First-principles data

In experiments on ClLi (NaCl structure, Fm-3m), the band gap is 9.4 eV. With HSE06, we obtain for wurtzite ClLi a calculated direct gap Eg,dir of 7.194 eV.
Experiment gives unstrained BaTiO3 (Pm-3m) a band gap of 3.41 eV (thermal gap from high-temperature equilibrium conductivity (above 600 C), conductivity minimum vs PO2). With r²SCANh, we obtain for cubic BaTiO3 (Pm-3m) (-1% uniaxial strain along [111]) a calculated direct gap Eg,dir of 2.899 eV.
Measurements on SeZn (P63mc) find a band gap of 2.8 eV (wurtzite, 0 K, direct). With HSE06@PBE, we obtain for hexagonal SeZn a calculated direct gap Eg,dir of 2.428 eV.
With PBE, we obtain for cubic Ca2O6SnTi (Fm-3m, no. 225) a calculated direct gap Eg,dir of 3.307 eV.